Calculated properties

Task: estimate the Meep, on r²SCAN+D4 with the gap of HSE06 result for trigonal Li4Ag2Te3 (P-3m1).
Answer: extinction ratio of the wire-grid polariser at a wavelength of 248 nm 45.4 dB and WGP transmittance at 248 nm 32 %

Task: estimate the DFT (r2SCAN) result for Ba3HfNb4O15 (P4bm).
Answer: volume 14 Å3/atom

Task: estimate the DFT (r2SCAN) result for FeSi-type RuSi.
Answer: orientationally averaged coefficient of linear thermal expansion αL at 300 K from fully quasiharmonic r²SCAN calculations 5.7 10⁻⁶/K and absolute ratio of negative- to positive-Grüneisen mode contributions to thermal expansion at 300 K, calculated with r²SCAN 0.00 %

Task: estimate the r²SCAN+rVV10 result for a (2-1-14) slab of trigonal Bi2Mg6Al3SbTe6 (P31m).
Answer: surface energy σ 0.5 J m-2

Task: estimate the r²SCAN+rVV10 result for Mg2HgTe3 (Cc).
Answer: net spin moment 0.0 μB/atom

Q: What does Boltzmann equation in PET-MAD, on a structure that the potential relaxed and DFT didn't give for orthorhombic BaAu2SnTe4 (C222_1) (temperature: 300)?
A: The off-diagonal share of the lattice thermal conductivity at 300 K in an MLIP-based BTE calculation is 19.36 %, the fraction of the scattering of heat-carrying phonons arising from four-phonon (4ph) processes at 300 K in a Boltzmann transport calculation with a machine learning interatomic potential (MLIP) is 21.6 %, the phonon MFP at 50% of cumulative κL at 300 K from the Boltzmann transport equation with an MLIP is 15.9 nm, the κph(300 K) along a from Boltzmann transport with a machine-learned force field is 0.64 W m⁻¹ K⁻¹, the κph,b (300 K, MLIP + BTE) is 0.37 W m⁻¹ K⁻¹ and the c-axis κ_lat at 300 K from Boltzmann transport with a machine-learned force field is 0.33 W m⁻¹ K⁻¹.

In experiments on GeTe (R3m), the electronic permittivity is 36 (295 K).
Q: What does r²SCAN with independent particles and HSE06's gap give for hexagonal GeTe (P6_3mc) (gap: HSE06, wavelength: 589, thickness: 500)?
A: The spread of the absorption onset energy E_onset between polarisations is 0.68 eV, the α at λ = 589 nm is 1.55 per μm, the photovoltaic efficiency limit for an absorber thickness of 500 nm is 12.4 % and the high-frequency dielectric constant ε∞ in the independent-particle approximation is 8.29.

Q: What does r²SCAN, for the best-conducting or the mean polarisation give for cubic Mg3Pt3Ge4 (Im-3m) (remark: above a zero of ε1 at 0.54 eV that is too damped to count)?
A: The lowest plasmon energy for the most conductive or the average polarisation is 16.75 eV.

Q: What does Boltzmann equation in PET-MAD, on a structure that the potential relaxed and DFT didn't give for orthorhombic AuGaTe2 (Ibam) (temperature: 300)?
A: The Tr(κL)/3 at 300 K (BTE, ML interatomic potential) is 1.48 W m⁻¹ K⁻¹, the maximum directional lattice thermal conductivity κ_lat at T = 300 K (BTE with MLIP force constants) is 2.17 W m⁻¹ K⁻¹, the Boltzmann-transport lattice thermal conductivity κl along the poorest-conducting direction at 300 K from a machine-learned force field is 0.34 W m⁻¹ K⁻¹, the max/min LTC anisotropy at 300 K (MLIP-BTE) is 6.42, the direction-averaged LTC in the isotopically pure limit at 300 K (MLP-based phonon BTE) is 1.50 W m⁻¹ K⁻¹ and the phonon ⟨Γ/ω⟩ at 300 K (MLIP, BTE) is 4.78 %.

Q: What does r²SCAN+D4, for the best-conducting or the mean polarisation give for monoclinic Y5ZrN4F4 (P2/m)?
A: The lowest plasmon energy for the most conductive or the average polarisation is 2.78 eV.

Task: estimate the DFT (r2SCAN) result for MnAg3 (Imma).
Answer: compression modulus 100 GPa

Q: What does DFT (r2SCAN) give for rhombohedral Dy6TeO12 (R-3)?
A: The E_form is -3.4 eV atom⁻¹.